Relaxed structures from a DFT study of Os on Ga's site in GaAs (F-43m)

They can include metastable forms and reference structures, such as a clean host or a free molecule. Learned potentials proposed many of the starting structures, and made any amorphous part.

A periodic cell (As108Ga107Os, charge -1, net moment 2 μB), relaxed in HSE06:
216
Lattice="0 0 -17.0037 17.0042 0 0 0 -17.0043 0" pbc="T T T"
Ga 14.172 -14.168 -16.998
Ga 11.336 -11.337 -16.998
Ga 16.984 -11.33 -16.996
Ga 14.154 -8.519 -16.986
As 1.417 -15.585 -15.589
As 7.082 -15.591 -15.589
As 12.752 -15.589 -15.586
As 4.25 -12.752 -15.588
As 9.916 -12.757 -15.585
As 15.585 -12.764 -15.571
As 1.418 -9.925 -15.585
As 7.086 -9.92 -15.586
As 12.733 -9.925 -15.564
As 4.241 -7.091 -15.597
As 9.919 -7.084 -15.587
As 15.577 -7.089 -15.585
As 1.406 -4.274 -15.609
As 7.08 -4.253 -15.591
As 12.754 -4.252 -15.588
As 4.245 -1.425 -15.593
As 9.917 -1.418 -15.589
As 15.587 -1.419 -15.59
Ga 5.665 -14.171 -14.173
Ga 11.337 -14.17 -14.167
Ga 17.002 -14.176 -14.164
Ga 2.832 -11.334 -14.17
Ga 8.502 -11.336 -14.169
Ga 14.167 -11.341 -14.164
Ga -0.001 -8.504 -14.177
Ga 5.662 -8.501 -14.176
Ga 11.327 -8.502 -14.158
Ga 2.831 -5.672 -14.179
Ga 8.499 -5.669 -14.173
Ga 14.173 -5.67 -14.17
Ga 0.001 -2.846 -14.183
Ga 5.665 -2.836 -14.173
Ga 11.336 -2.836 -14.173
Ga 2.831 -0.003 -14.176
Ga 8.501 -0.001 -14.171
Ga 14.172 -0.001 -14.17
As 4.249 -15.591 -12.757
As 9.918 -15.588 -12.753
As 1.417 -12.756 -12.751
As 7.084 -12.755 -12.754
As 4.252 -9.92 -12.752
As 15.587 -9.919 -12.752
As 1.415 -7.086 -12.755
As 7.082 -7.086 -12.756
As 12.752 -7.084 -12.75
As 4.247 -4.253 -12.759
As 9.917 -4.251 -12.756
As 15.587 -4.249 -12.752
As 1.414 -1.421 -12.76
As 7.083 -1.419 -12.755
As 12.752 -1.417 -12.754
As 15.587 -15.591 -12.748
As 12.752 -12.756 -12.745
As 9.915 -9.921 -12.745
Ga 2.834 -14.173 -11.337
Ga 8.503 -14.169 -11.335
Ga 14.173 -14.169 -11.33
Ga 0.002 -11.335 -11.334
Ga 5.67 -11.336 -11.336
Ga 11.34 -11.334 -11.329
Ga 2.833 -8.502 -11.336
Ga 8.501 -8.499 -11.337
Ga 14.173 -8.501 -11.333
Ga 0.001 -5.668 -11.335
Ga 5.665 -5.669 -11.34
Ga 11.336 -5.666 -11.336
Ga 2.832 -2.836 -11.34
Ga 8.501 -2.835 -11.337
Ga 14.171 -2.831 -11.336
Ga 0.001 0 -11.336
Ga 5.667 -0.001 -11.337
Ga 11.337 0.001 -11.335
As 1.417 -15.585 -9.915
As 7.086 -15.588 -9.92
As 12.754 -15.585 -9.916
As 4.253 -12.757 -9.922
As 9.922 -12.753 -9.916
As 15.589 -12.75 -9.913
As 1.418 -9.918 -9.917
As 7.093 -9.921 -9.924
As 12.757 -9.917 -9.913
As 4.252 -7.084 -9.919
As 9.918 -7.083 -9.92
As 15.589 -7.083 -9.916
As 7.083 -4.251 -9.922
As 1.417 -4.249 -9.919
As 12.752 -4.247 -9.921
As 4.249 -1.418 -9.922
As 9.918 -1.416 -9.92
As 15.586 -1.409 -9.921
Ga 14.174 -16.997 -8.497
Ga 0.006 -14.16 -8.491
Ga 5.671 -14.17 -8.501
Ga 11.342 -14.165 -8.496
Ga 2.84 -11.337 -8.503
Ga 8.509 -11.334 -8.499
Ga 14.181 -11.326 -8.489
Ga 0.004 -8.499 -8.493
Ga 5.68 -8.502 -8.512
Ga 11.339 -8.496 -8.499
Ga 2.829 -5.672 -8.497
Ga 8.502 -5.666 -8.503
Ga 14.17 -5.662 -8.501
Ga 5.665 -2.836 -8.502
Ga 11.338 -2.831 -8.5
Ga 17.002 -2.827 -8.507
Ga 2.834 -0.002 -8.5
Ga 8.503 0.001 -8.501
As 4.252 -15.588 -7.086
As 9.922 -15.585 -7.085
As 15.59 -15.579 -7.078
As 7.093 -12.756 -7.086
As 1.42 -12.739 -7.072
As 12.759 -12.747 -7.08
As 4.274 -9.925 -7.106
As 9.925 -9.917 -7.081
As 15.593 -9.909 -7.071
As 1.42 -7.084 -7.078
As 7.088 -7.084 -7.087
As 12.754 -7.078 -7.085
As 4.25 -4.252 -7.085
As 9.917 -4.247 -7.087
As 15.585 -4.236 -7.097
As 1.417 -1.417 -7.084
As 7.084 -1.417 -7.087
As 12.754 -1.41 -7.085
Ga 11.341 -16.997 -5.664
Ga 2.84 -14.168 -5.667
Ga 8.509 -14.169 -5.665
Ga 14.184 -14.15 -5.654
Ga 5.674 -11.341 -5.671
Ga 11.35 -11.326 -5.657
Ga 2.852 -8.519 -5.684
Ga 8.505 -8.501 -5.666
Ga 14.187 -8.472 -5.652
Ga 5.669 -5.669 -5.666
Ga 11.337 -5.662 -5.668
Ga 16.98 -5.673 -5.671
Ga 2.828 -2.842 -5.662
Ga 8.503 -2.831 -5.667
Ga 14.168 -2.832 -5.67
Ga 0.002 0.002 -5.663
Ga 5.668 -0.001 -5.666
Ga 0.032 -11.292 -5.633
As 7.091 -15.591 -4.252
As 4.267 -12.764 -4.254
As 7.087 -9.919 -4.252
As 4.253 -7.089 -4.261
As 1.411 -4.264 -4.257
As 7.086 -4.249 -4.251
As 12.741 -4.236 -4.253
As 4.248 -1.419 -4.251
As 9.918 -1.409 -4.252
As 1.417 -15.581 -4.249
As 12.761 -15.579 -4.249
As 9.925 -12.75 -4.249
As 15.597 -12.727 -4.241
As 1.45 -9.856 -4.21
As 12.767 -9.909 -4.246
As 9.922 -7.083 -4.25
As 15.617 -7.081 -4.221
As 15.589 -1.419 -4.25
Ga 2.842 -11.33 -2.854
Os 16.965 -8.544 -2.873
Ga 14.167 -5.673 -2.858
Ga 0.005 -14.153 -2.829
Ga 5.675 -14.176 -2.837
Ga 11.347 -14.16 -2.829
Ga 8.504 -11.335 -2.832
Ga 14.205 -11.292 -2.803
Ga 5.662 -8.504 -2.835
Ga 11.346 -8.499 -2.83
Ga 2.794 -5.719 -2.834
Ga 8.503 -5.668 -2.833
Ga -0.001 -2.849 -2.836
Ga 5.656 -2.846 -2.833
Ga 11.332 -2.827 -2.837
Ga 2.831 0 -2.833
Ga 8.502 0 -2.834
Ga 14.175 0.002 -2.832
As 1.34 -7.196 -1.494
As 4.249 -15.585 -1.417
As 9.923 -15.585 -1.417
As 15.59 -15.581 -1.417
As 7.087 -12.756 -1.417
As 1.417 -12.732 -1.417
As 12.766 -12.739 -1.414
As 4.253 -9.925 -1.417
As 9.921 -9.918 -1.416
As 15.628 -9.856 -1.384
As 7.083 -7.086 -1.419
As 12.761 -7.084 -1.415
As 4.229 -4.274 -1.428
As 15.581 -4.264 -1.423
As 9.919 -4.249 -1.417
As 1.414 -1.421 -1.42
As 7.078 -1.421 -1.42
As 12.755 -1.417 -1.417
Ga 2.826 -14.159 -0.008
Ga 8.502 -14.173 0
Ga 5.668 -11.334 -0.003
Ga 2.811 -8.503 -0.024
Ga 8.502 -8.502 -0.001
Ga 0.001 -5.72 -0.04
Ga 5.659 -5.672 -0.004
Ga 11.341 -5.672 -0.006
Ga 2.828 -2.847 -0.006
Ga 8.498 -2.836 -0.002
Ga 14.176 -2.842 -0.006
Ga 0.001 0 -0.003
Ga 5.662 -0.003 -0.003
Ga 11.338 -0.002 0

A periodic cell (As108Ga107Os, net moment 1 μB), relaxed in HSE06:
216
Lattice="0 0 -17.0037 17.0042 0 0 0 -17.0043 0" pbc="T T T"
Ga 2.834 -8.504 -17.002
Ga 0.005 -5.668 -16.999
Ga 5.67 -5.67 -17
Ga 2.841 -2.842 -16.986
Ga 8.504 -2.834 -17.002
Ga 5.668 -0.005 -16.999
As 1.374 -15.695 -15.629
As 7.086 -15.589 -15.586
As 12.757 -15.585 -15.593
As 4.232 -12.775 -15.589
As 9.92 -12.754 -15.588
As 15.585 -12.757 -15.593
As 1.416 -9.922 -15.588
As 7.081 -9.927 -15.589
As 12.754 -9.92 -15.588
As 4.255 -7.09 -15.585
As 9.926 -7.081 -15.589
As 15.589 -7.086 -15.586
As 1.426 -4.262 -15.578
As 7.09 -4.254 -15.585
As 12.774 -4.232 -15.589
As 4.261 -1.426 -15.578
As 9.922 -1.416 -15.588
As 15.696 -1.376 -15.627
Ga 14.201 -16.997 -14.196
Ga 5.666 -14.176 -14.17
Ga 11.34 -14.172 -14.172
Ga 16.997 -14.2 -14.196
Ga 2.831 -11.343 -14.173
Ga 8.502 -11.339 -14.171
Ga 14.171 -11.339 -14.171
Ga 0.002 -8.504 -14.169
Ga 5.67 -8.508 -14.169
Ga 11.339 -8.502 -14.171
Ga 2.841 -5.678 -14.163
Ga 8.508 -5.67 -14.169
Ga 14.175 -5.667 -14.17
Ga 0.018 -2.844 -14.16
Ga 5.677 -2.84 -14.163
Ga 11.343 -2.831 -14.173
Ga 2.842 -0.017 -14.162
Ga 8.504 -0.002 -14.17
As 4.253 -15.59 -12.75
As 9.922 -15.588 -12.755
As 1.415 -12.774 -12.771
As 7.083 -12.755 -12.755
As 12.754 -12.754 -12.754
As 4.25 -9.925 -12.754
As 9.919 -9.919 -12.756
As 15.588 -9.922 -12.755
As 7.087 -7.087 -12.753
As 12.755 -7.084 -12.755
As 9.925 -4.249 -12.755
As 12.775 -1.415 -12.772
As 15.589 -15.589 -12.749
As 1.419 -7.09 -12.749
As 4.255 -4.255 -12.749
As 15.59 -4.254 -12.75
As 1.426 -1.426 -12.742
As 7.09 -1.419 -12.75
Ga 2.834 -14.176 -11.337
Ga 8.502 -14.173 -11.338
Ga 14.17 -14.17 -11.336
Ga -0.001 -11.348 -11.346
Ga 5.668 -11.339 -11.336
Ga 11.336 -11.336 -11.339
Ga 2.835 -8.508 -11.334
Ga 8.503 -8.503 -11.336
Ga 14.172 -8.502 -11.337
Ga 0.004 -5.67 -11.334
Ga 5.671 -5.671 -11.333
Ga 11.339 -5.668 -11.336
Ga 2.841 -2.841 -11.326
Ga 8.508 -2.835 -11.334
Ga 14.175 -2.834 -11.337
Ga 0.005 -0.005 -11.336
Ga 5.67 -0.004 -11.334
Ga 11.349 0.001 -11.347
As 1.418 -15.589 -9.918
As 7.084 -15.588 -9.92
As 12.754 -15.588 -9.92
As 4.249 -12.755 -9.921
As 9.917 -12.752 -9.922
As 15.588 -12.754 -9.92
As 1.415 -9.926 -9.923
As 7.084 -9.92 -9.92
As 12.752 -9.917 -9.922
As 4.25 -7.087 -9.917
As 9.919 -7.084 -9.92
As 15.588 -7.085 -9.919
As 1.419 -4.255 -9.914
As 7.087 -4.25 -9.917
As 12.755 -4.249 -9.92
As 4.255 -1.419 -9.914
As 9.926 -1.415 -9.923
As 15.589 -1.418 -9.918
Ga 0.001 -14.171 -8.502
Ga 5.667 -14.172 -8.502
Ga 11.334 -14.17 -8.506
Ga 2.833 -11.339 -8.502
Ga 8.501 -11.336 -8.503
Ga 14.17 -11.334 -8.506
Ga 0 -8.5 -8.504
Ga 5.668 -8.503 -8.501
Ga 11.336 -8.501 -8.503
Ga 2.835 -5.67 -8.496
Ga 8.503 -5.668 -8.501
Ga 14.172 -5.667 -8.502
Ga 0.002 -2.834 -8.5
Ga 5.67 -2.835 -8.496
Ga 11.339 -2.833 -8.502
Ga 2.834 -0.002 -8.5
Ga 8.5 0 -8.504
Ga 14.171 -0.001 -8.502
As 4.249 -15.588 -7.082
As 9.914 -15.586 -7.09
As 15.586 -15.586 -7.085
As 1.416 -12.754 -7.084
As 7.082 -12.752 -7.087
As 12.749 -12.75 -7.091
As 4.248 -9.919 -7.085
As 9.917 -9.917 -7.087
As 15.585 -9.914 -7.09
As 1.415 -7.081 -7.078
As 7.084 -7.084 -7.085
As 12.752 -7.082 -7.087
As 4.249 -4.249 -7.079
As 9.919 -4.248 -7.085
As 15.588 -4.249 -7.082
As 1.416 -1.416 -7.082
As 7.081 -1.415 -7.078
As 12.754 -1.416 -7.084
Ga 2.832 -14.172 -5.665
Ga 8.498 -14.17 -5.67
Ga 14.166 -14.166 -5.675
Ga -0.001 -11.329 -5.675
Ga 5.665 -11.336 -5.668
Ga 11.334 -11.334 -5.67
Ga 2.833 -8.502 -5.665
Ga 8.501 -8.501 -5.668
Ga 14.17 -8.498 -5.67
Ga -0.001 -5.657 -5.656
Ga 5.668 -5.668 -5.665
Ga 11.336 -5.665 -5.668
Ga 2.831 -2.831 -5.661
Ga 8.502 -2.833 -5.665
Ga 14.171 -2.832 -5.665
Ga -0.001 0.002 -5.666
Ga 5.657 0.001 -5.655
Ga 11.329 0.001 -5.675
As 12.739 -15.578 -4.265
As 4.25 -12.754 -4.25
As 9.913 -12.75 -4.255
As 15.578 -12.738 -4.266
As 1.416 -9.92 -4.251
As 7.082 -9.917 -4.252
As 12.749 -9.913 -4.255
As 9.917 -7.082 -4.252
As 12.754 -4.25 -4.25
As 9.92 -1.416 -4.25
As 1.411 -15.585 -4.248
As 7.084 -15.588 -4.25
As 4.249 -7.083 -4.249
As 15.588 -7.084 -4.25
As 1.415 -4.232 -4.23
As 7.083 -4.249 -4.249
As 4.232 -1.414 -4.23
As 15.585 -1.411 -4.248
Ga 14.152 -16.998 -2.853
Ga 16.998 -14.15 -2.854
Ga 2.807 -16.997 -2.803
Ga 5.668 -14.17 -2.834
Ga 11.329 -14.166 -2.838
Ga 2.832 -11.339 -2.833
Ga 8.498 -11.334 -2.834
Ga 14.166 -11.329 -2.838
Ga 0.001 -8.502 -2.833
Ga 5.667 -8.502 -2.832
Ga 11.334 -8.498 -2.834
Ga 2.834 -5.666 -2.829
Ga 8.502 -5.666 -2.832
Ga 14.17 -5.668 -2.834
Ga 5.666 -2.834 -2.829
Ga 11.34 -2.832 -2.832
Ga 16.996 -2.808 -2.804
Ga 8.502 -0.001 -2.833
As 4.255 -15.589 -1.415
As 9.919 -15.586 -1.418
As 15.571 -15.569 -1.436
As 1.411 -12.757 -1.419
As 7.084 -12.754 -1.416
As 12.739 -12.739 -1.427
As 4.249 -9.922 -1.416
As 9.914 -9.914 -1.419
As 15.586 -9.919 -1.418
As 1.418 -7.086 -1.415
As 7.084 -7.084 -1.416
As 12.754 -7.084 -1.417
As 4.253 -4.253 -1.414
As 15.589 -4.255 -1.415
As 9.922 -4.249 -1.416
As 7.086 -1.417 -1.415
As 12.757 -1.411 -1.419
As 1.374 -1.375 -1.309
Os 16.955 -16.956 -0.048
Ga 2.807 -14.201 -0.007
Ga 8.502 -14.171 0.001
Ga 14.152 -14.152 -0.006
Ga -0.002 -11.338 -0.002
Ga 5.657 -11.349 -0.001
Ga 11.329 -11.329 -0.001
Ga 8.5 -8.5 0
Ga 14.171 -8.502 0.001
Ga 11.348 -5.657 -0.001
Ga 14.201 -2.808 -0.007
Ga 11.338 0.002 -0.002

A periodic cell (As108Ga107Os, charge +1), relaxed in HSE06:
216
Lattice="0 0 -17.0037 17.0042 0 0 0 -17.0043 0" pbc="T T T"
Ga 14.17 -14.17 -16.975
Ga 11.342 -11.342 -17
Ga 5.664 -5.664 -17
Ga 2.837 -2.837 -16.977
Os 0.008 -0.007 -16.996
As 1.371 -15.63 -15.633
As 7.087 -15.587 -15.587
As 12.741 -15.585 -15.586
As 4.241 -12.763 -15.585
As 9.917 -12.752 -15.588
As 15.585 -12.741 -15.586
As 1.417 -9.916 -15.587
As 7.081 -9.923 -15.587
As 12.752 -9.917 -15.588
As 4.251 -7.086 -15.587
As 9.923 -7.081 -15.588
As 15.587 -7.087 -15.587
As 1.419 -4.262 -15.585
As 7.086 -4.251 -15.587
As 12.763 -4.241 -15.585
As 4.261 -1.419 -15.585
As 9.916 -1.417 -15.587
As 15.63 -1.37 -15.634
Ga 14.166 -16.973 -14.167
Ga 5.669 -14.173 -14.172
Ga 11.328 -14.162 -14.163
Ga 16.973 -14.166 -14.166
Ga 2.832 -11.334 -14.172
Ga 8.501 -11.335 -14.169
Ga 14.162 -11.328 -14.163
Ga 0 -8.502 -14.168
Ga 5.669 -8.503 -14.169
Ga 11.335 -8.501 -14.169
Ga 2.841 -5.676 -14.162
Ga 8.503 -5.669 -14.169
Ga 14.173 -5.669 -14.172
Ga 0.027 -2.837 -14.167
Ga 5.676 -2.841 -14.163
Ga 11.334 -2.832 -14.172
Ga 2.837 -0.027 -14.167
Ga 8.502 0 -14.168
As 4.241 -15.586 -12.763
As 9.917 -15.587 -12.752
As 1.419 -12.763 -12.763
As 7.083 -12.754 -12.754
As 12.751 -12.751 -12.751
As 4.25 -9.921 -12.754
As 9.918 -9.918 -12.753
As 15.587 -9.917 -12.752
As 1.417 -7.086 -12.753
As 7.086 -7.086 -12.753
As 12.754 -7.083 -12.754
As 4.253 -4.253 -12.751
As 9.921 -4.25 -12.754
As 15.586 -4.241 -12.763
As 7.086 -1.417 -12.753
As 12.763 -1.419 -12.763
As 15.586 -15.586 -12.741
As 1.419 -1.419 -12.742
Ga 11.341 -16.999 -11.34
Ga 2.832 -14.173 -11.334
Ga 8.5 -14.17 -11.334
Ga 14.163 -14.163 -11.328
Ga 5.668 -11.336 -11.336
Ga 11.334 -11.334 -11.333
Ga 16.999 -11.341 -11.34
Ga 2.835 -8.503 -11.335
Ga 8.502 -8.502 -11.335
Ga 14.17 -8.5 -11.334
Ga 0.004 -5.664 -11.34
Ga 5.671 -5.671 -11.333
Ga 11.336 -5.668 -11.336
Ga 2.841 -2.841 -11.328
Ga 8.503 -2.835 -11.335
Ga 14.173 -2.832 -11.335
Ga 0.001 -0.001 -11.327
Ga 5.664 -0.004 -11.34
As 1.417 -15.587 -9.917
As 7.081 -15.589 -9.923
As 12.752 -15.587 -9.917
As 4.25 -12.754 -9.921
As 9.918 -12.754 -9.918
As 15.587 -12.752 -9.917
As 1.416 -9.923 -9.923
As 7.085 -9.919 -9.919
As 12.753 -9.918 -9.918
As 4.251 -7.086 -9.918
As 9.919 -7.084 -9.919
As 15.589 -7.081 -9.922
As 1.417 -4.251 -9.918
As 7.086 -4.251 -9.918
As 12.754 -4.25 -9.921
As 4.251 -1.417 -9.918
As 9.923 -1.416 -9.923
As 15.587 -1.417 -9.917
Ga 0 -14.169 -8.502
Ga 5.67 -14.17 -8.504
Ga 11.335 -14.17 -8.5
Ga 2.834 -11.335 -8.503
Ga 8.502 -11.335 -8.502
Ga 14.17 -11.335 -8.5
Ga -0.001 -8.503 -8.501
Ga 5.669 -8.502 -8.502
Ga 11.335 -8.502 -8.502
Ga 2.835 -5.669 -8.501
Ga 8.502 -5.669 -8.502
Ga 14.17 -5.67 -8.504
Ga 0 -2.836 -8.502
Ga 5.669 -2.835 -8.501
Ga 11.335 -2.834 -8.503
Ga 2.836 0 -8.502
Ga 8.503 0.001 -8.501
Ga 14.17 0 -8.502
As 4.252 -15.587 -7.087
As 9.923 -15.589 -7.081
As 15.586 -15.586 -7.087
As 1.416 -12.752 -7.087
As 7.086 -12.754 -7.086
As 12.754 -12.754 -7.083
As 4.251 -9.918 -7.086
As 9.919 -9.919 -7.085
As 15.589 -9.923 -7.081
As 1.416 -7.081 -7.082
As 7.085 -7.084 -7.085
As 12.753 -7.086 -7.086
As 9.918 -4.251 -7.086
As 15.587 -4.252 -7.087
As 4.25 -4.25 -7.083
As 1.417 -1.417 -7.088
As 7.081 -1.416 -7.082
As 12.752 -1.416 -7.087
Ga 5.664 -16.999 -5.663
Ga 2.841 -14.162 -5.676
Ga 8.504 -14.17 -5.669
Ga 14.173 -14.173 -5.668
Ga 0.004 -11.342 -5.662
Ga 5.671 -11.334 -5.67
Ga 11.336 -11.336 -5.668
Ga 2.834 -8.501 -5.669
Ga 8.502 -8.502 -5.669
Ga 14.17 -8.504 -5.669
Ga 5.668 -5.668 -5.668
Ga 11.334 -5.671 -5.67
Ga 16.999 -5.664 -5.663
Ga 2.832 -2.832 -5.67
Ga 8.501 -2.834 -5.669
Ga 14.162 -2.841 -5.677
Ga 0 0 -5.677
Ga 11.342 -0.004 -5.662
As 1.418 -15.585 -4.263
As 7.087 -15.587 -4.252
As 4.253 -12.751 -4.253
As 1.416 -9.917 -4.252
As 7.086 -9.918 -4.251
As 4.25 -7.083 -4.25
As 9.918 -7.086 -4.251
As 15.587 -7.087 -4.252
As 12.751 -4.253 -4.253
As 9.917 -1.416 -4.252
As 15.585 -1.418 -4.263
As 12.765 -15.586 -4.239
As 9.921 -12.754 -4.25
As 15.586 -12.765 -4.239
As 12.754 -9.921 -4.25
As 1.419 -4.241 -4.241
As 7.083 -4.25 -4.25
As 4.241 -1.419 -4.241
Ga 2.837 -16.973 -2.838
Ga 0.029 -14.17 -2.834
Ga 5.676 -14.163 -2.841
Ga 11.336 -14.173 -2.832
Ga 2.841 -11.328 -2.842
Ga 8.504 -11.335 -2.834
Ga 14.172 -11.336 -2.832
Ga 0 -8.502 -2.835
Ga 5.67 -8.5 -2.834
Ga 11.335 -8.504 -2.834
Ga 2.832 -5.67 -2.831
Ga 8.5 -5.67 -2.834
Ga 14.163 -5.676 -2.842
Ga 5.669 -2.832 -2.831
Ga 11.328 -2.841 -2.842
Ga 16.973 -2.837 -2.839
Ga 8.502 0 -2.835
Ga 14.17 -0.029 -2.834
As 4.263 -15.586 -1.418
As 9.917 -15.586 -1.418
As 15.642 -15.643 -1.362
As 7.087 -12.752 -1.417
As 12.765 -12.765 -1.418
As 1.418 -12.741 -1.42
As 4.252 -9.917 -1.417
As 9.923 -9.923 -1.415
As 15.586 -9.917 -1.418
As 1.417 -7.087 -1.417
As 7.081 -7.082 -1.415
As 12.752 -7.087 -1.417
As 9.917 -4.252 -1.417
As 15.586 -4.263 -1.418
As 4.241 -4.241 -1.419
As 1.37 -1.37 -1.374
As 7.087 -1.417 -1.417
As 12.741 -1.418 -1.42
Ga 2.837 -14.166 -0.031
Ga 8.502 -14.169 0
Ga 0 -11.327 0
Ga 5.664 -11.341 -0.005
Ga 2.836 -8.502 0
Ga 8.503 -8.503 -0.001
Ga 14.169 -8.502 0
Ga 0.001 -5.677 0.001
Ga 11.341 -5.664 -0.005
Ga 8.502 -2.836 0
Ga 14.166 -2.837 -0.031
Ga 5.677 -0.001 0.001
Ga 11.327 0 0
